r2SCAN+rVV10 run on one Cu ad-atom on Cu(100), θ_N = 1/4 (remark: not checked against measurements; the added element's arrangement is assumed) finished: hopping diffusion barrier in the easiest direction = 0.778 eV